Computed values

| crystal | space group | case | theory | result |
|---|---|---|---|---|
| Ca4CdSe6Sr | C2/m | -1.2% biaxial strain in the (010) plane | r2SCAN | longest distance from Se to its first shell of neighbours 3.067 Å; strain normal to the (010) plane 0.900 % |
| Cu2SSe3SiZn | Cm | +1.6% biaxial strain in the (001) plane | HSE06 | longest distance from Se to its first shell of neighbours 2.525 Å; strain normal to the (001) plane -1.877 % |
| Ga2InSeTe2 | Cm | -1.5% biaxial strain in the (001) plane | r2SCAN+D3(BJ) | longest distance from Se to its first shell of neighbours 2.653 Å; strain normal to the (001) plane 1.635 % |
| GeSe4Sn | C2/m | -0.75% biaxial strain in the (100) plane | r2SCAN+D3(BJ) | longest distance from Se to its first shell of neighbours 2.683 Å; strain normal to the (100) plane 0.624 % |
| Rb2Li2CaZnSe4 | C222 | - | r2SCAN | longest distance from Se to its first shell of neighbours 2.776 Å |
| S3Se2TeZr3 | Cm | +1.5% biaxial strain in the (001) plane | r2SCAN+D3(BJ) | longest distance from Se to its first shell of neighbours 2.734 Å; strain normal to the (001) plane -0.743 % |
| Pb3SeTe2 | Immm | -1% biaxial strain in the (001) plane | HSE06 | longest distance from Se to its first shell of neighbours 3.178 Å; strain normal to the (001) plane 0.666 % |